Simulation summary

tetragonal ScPtAu in I4mm, no. 107 was studied in PET-OMat-S (machine-learned potential) (remark: without LO-TO splitting), where its maximum zone-center phonon frequency (no LO-TO splitting) equals 207 cm^-1.
Within r2SCAN+D3(BJ), 1T-TiS₂ in P-3m1, no. 164 (uniaxial strain ∥ [11-20]: -1%) (remark: without LO-TO splitting) is found to have a maximum zone-center phonon frequency (no LO-TO splitting) of 384 cm^-1.
Within hybrid DFT (HSE06), cubic Ba₂NiSbO₆ in Fm-3m, no. 225 (remark: without LO-TO splitting) is found to have a maximum zone-center phonon frequency (no LO-TO splitting) of 635 cm^-1.
tetragonal ZrGeSb in P4/nmm, no. 129 (uniaxial strain ∥ [001]: +2%) was studied in DFT-PBEsol (remark: without LO-TO splitting), where its maximum zone-center phonon frequency (no LO-TO splitting) equals 212 cm^-1.
Within DFT-PBEsol, orthorhombic In₂B₂N₃As in Pmm2, no. 25 (remark: without LO-TO splitting) is found to have a maximum zone-center phonon frequency (no LO-TO splitting) of 886 cm^-1.
trigonal In₂Al₂PBi₃ in P3m1, no. 156 was studied in PET-MAD-S 1.6 (machine-learned potential) (remark: without LO-TO splitting), where its maximum zone-center phonon frequency (no LO-TO splitting) equals 402 cm^-1.
β-PtO2 in Pnnm was studied in SG4 (remark: without LO-TO splitting), where its maximum zone-center phonon frequency (no LO-TO splitting) equals 708 cm^-1. Experimentally, PtO2 (α, P-3m1) has a highest zone-centre phonon of 560 cm⁻¹ (Eg, highest of Raman-active modes only, Raman scattering).
Within SevenNet-l3i5+D3(BJ) (machine-learned potential), rhombohedral Ga₂TeSe in R3m, no. 160 (remark: without LO-TO splitting) is found to have a maximum zone-center phonon frequency (no LO-TO splitting) of 261 cm^-1.
Within DFT-PBEsol, rhombohedral BaRhCu₂ in R-3m, no. 166 (remark: without LO-TO splitting) is found to have a maximum zone-center phonon frequency (no LO-TO splitting) of 233 cm^-1.
trigonal Zn₂Hg₂SeTe₃ in P3m1, no. 156 (-0.8% (10-10) biaxial strain) was studied in Stillinger-Weber (force field) (remark: without LO-TO splitting), where its maximum zone-center phonon frequency (no LO-TO splitting) equals 275 cm^-1.
Within SevenNet-0 (machine-learned potential), tetragonal Cd₃BeN₂O in P4/mmm, no. 123 (remark: without LO-TO splitting) is found to have a maximum zone-center phonon frequency (no LO-TO splitting) of 1280 cm^-1.
tetragonal Mg₂Rh₄GaSi in P4/mmm, no. 123 was studied in DFT-PBEsol (remark: without LO-TO splitting), where its maximum zone-center phonon frequency (no LO-TO splitting) equals 375 cm^-1.
Within hybrid DFT (HSE06), monoclinic BaPb₂V₆O₁₈ in C2, no. 5 (applied [001]–[010] shear of +4.5%) (remark: without LO-TO splitting) is found to have a maximum zone-center phonon frequency (no LO-TO splitting) of 1022 cm^-1.
Within DFT-PBEsol, monoclinic LaThN₂I in P2₁/m, no. 11 (at p = 2 GPa) (remark: without LO-TO splitting) is found to have a maximum zone-center phonon frequency (no LO-TO splitting) of 604 cm^-1.
Within DFT (r2SCAN), double perovskite Sr₂AlTaO₆ in Fm-3m, no. 225 (+3% (110) biaxial strain) (remark: without LO-TO splitting) is found to have a maximum zone-center phonon frequency (no LO-TO splitting) of 823 cm^-1.
bismuthinite (Bi₂S₃) in Pnma, no. 62 was studied in r2SCAN+D3(BJ) (remark: without LO-TO splitting), where its maximum zone-center phonon frequency (no LO-TO splitting) equals 307 cm^-1.
orthorhombic Zr₂NbNi₂ in Immm, no. 71 was studied in hybrid DFT (HSE06) (remark: without LO-TO splitting), where its maximum zone-center phonon frequency (no LO-TO splitting) equals 276 cm^-1.
Within DFT-PBEsol, cubic Nb₂CrMn in Fm-3m, no. 225 (uniaxial strain ∥ [001]: +2%) (remark: without LO-TO splitting) is found to have a maximum zone-center phonon frequency (no LO-TO splitting) of 265 cm^-1.
tetragonal BaZnTiSe₄ in P4/nbm, no. 125 was studied in DFT-PBEsol (remark: without LO-TO splitting), where its maximum zone-center phonon frequency (no LO-TO splitting) equals 349 cm^-1.
Within DFT-PBEsol, TiCoPtGa in I-4m2 (remark: without LO-TO splitting) is found to have a maximum zone-center phonon frequency (no LO-TO splitting) of 287 cm^-1.
rhombohedral K₂BaSnI₆ in R3, no. 146 (uniaxial strain ∥ [11-20]: +1.6%) was studied in DFT (r2SCAN) (remark: without LO-TO splitting), where its maximum zone-center phonon frequency (no LO-TO splitting) equals 106 cm^-1.
Within DFT-PBEsol, Zn₂SiO₄ phase II (at p = 6 GPa) (remark: without LO-TO splitting) is found to have a maximum zone-center phonon frequency (no LO-TO splitting) of 938 cm^-1.
Within DFT (r2SCAN), Sc3CdGa2 in P4/mmm (remark: without LO-TO splitting) is found to have a maximum zone-center phonon frequency (no LO-TO splitting) of 231 cm^-1.
monoclinic LaLuNb₂O₈ in Cm, no. 8 (under biaxial strain of +2% in the (001) plane, other dimensions fixed) was studied in DFT-PBEsol (remark: without LO-TO splitting), where its maximum zone-center phonon frequency (no LO-TO splitting) equals 847 cm^-1.
tetragonal LaAuCdGe₂ in I-4m2, no. 119 was studied in MACE-MPA-0 (machine-learned potential) (remark: without LO-TO splitting), where its maximum zone-center phonon frequency (no LO-TO splitting) equals 222 cm^-1.
Within PET-OMAD-S (machine-learned potential), monoclinic Ir₂Ag₅ in C2/m, no. 12 (remark: without LO-TO splitting) is found to have a maximum zone-center phonon frequency (no LO-TO splitting) of 198 cm^-1.
tetragonal Li₂Mg₂SbBi in P4mm, no. 99 was studied in PBEsol+D3 (remark: without LO-TO splitting), where its maximum zone-center phonon frequency (no LO-TO splitting) equals 337 cm^-1.
Within DFT-PBEsol, tetragonal YScInN₃ in I4mm, no. 107 (remark: without LO-TO splitting) is found to have a maximum zone-center phonon frequency (no LO-TO splitting) of 577 cm^-1.
rhombohedral Sr₂TeBr₂ in R-3m, no. 166 (uniaxial strain ∥ [0001]: +1.5%) was studied in HSE06+D3 (remark: without LO-TO splitting), where its maximum zone-center phonon frequency (no LO-TO splitting) equals 160 cm^-1.
Within PET-OMat-S (machine-learned potential), trigonal CaInVF₆ in P312, no. 149 (uniaxial strain ∥ [0001]: -2.25%) (remark: without LO-TO splitting) is found to have a maximum zone-center phonon frequency (no LO-TO splitting) of 471 cm^-1.
Within PET-OMat-S (machine-learned potential), tetragonal CuAl₂PS₂ in I-4m2, no. 119 (remark: without LO-TO splitting) is found to have a maximum zone-center phonon frequency (no LO-TO splitting) of 451 cm^-1.
Within DFT (r2SCAN), rhombohedral MgCN₂ in R-3m, no. 166 (uniaxial strain ∥ [11-20]: -1%) (remark: without LO-TO splitting) is found to have a maximum zone-center phonon frequency (no LO-TO splitting) of 2180 cm^-1.